Computed values

- gas-phase dissociation CrCp(NH2) → Cr(NH2) + Cp: PBE0-D3(BJ)//ωB97X-D3(BJ) (remark: not checked against measurements) dissociation energy at 0 K 3.41 eV
- gas-phase dissociation PdCp(allyl) → PdCp + allyl: CCSD(T)//ωB97X-D3(BJ) (remark: not checked against measurements; a structure keeps a stray imaginary mode) dissociation energy at 0 K 3.31 eV
- gas-phase dissociation S(NEtMe)2 → S(NEtMe) + NEtMe: ωB97M-V//ωB97X-D3(BJ) (remark: not checked against measurements) dissociation energy at 0 K 2.02 eV
- gas-phase dissociation S(NHMe)(NEtMe) → S(NEtMe) + NHMe: CCSD(T)//ωB97X-D3(BJ) (remark: not checked against measurements) dissociation energy at 0 K 2.26 eV
- gas-phase dissociation InCl2(hmds) → InCl(hmds) + Cl, hmds: bis(trimethylsilyl)amido: r2SCAN-D4//ωB97X-D3(BJ) (remark: not checked against measurements) dissociation energy at 0 K 3.81 eV
- dissociation of gaseous AsH₂(NiPr₂) into AsH₂ and NiPr₂: PBE0-D3(BJ)//ωB97X-D3(BJ) (remark: not checked against measurements) dissociation energy at 0 K 2.08 eV
- the gas-phase dissociation Pd(NH2)(acac) → Pd(acac) + NH2, acac: acetylacetonato: r2SCAN-D4//ωB97X-D3(BJ) (remark: not checked against measurements) dissociation energy at 0 K 2.35 eV
- gas-phase dissociation TiCl3(NMe2) → TiCl3 + NMe2: CCSD(T)//ωB97X-D3(BJ) (remark: not checked against measurements; some of this molecule's thresholds have a large triples correction) dissociation energy at 0 K 3.43 eV